Simulation summary

formula; symmetry; system; functional; remark; result
Nb₆Mo₅Mn(001) surface; Immm, #71; film thickness 20.2 Å; HISS; -; workfunction 4.69 eV
RbBr4; P1; -; HSE; doubtful: this method may have relaxed the cell to another structure than the given one; "calculated largest energy gap near the Fermi level 3.310 eV; calculated ε(lowest unoccupied) − ε(highest occupied) 3.310 eV"
In₂Al₃P₃Sb₂(11-20) surface; R3m, #160; film thickness 8.3 Å; HSE; doubtful: it includes the strain energy of another functional's geometry; surface energy 0.49 J m⁻²
HfTi2Co2Li3; Ama2; -; OFR2; doubtful: it includes the strain energy of another functional's geometry; formation energy from the elements 0.00 eV atom⁻¹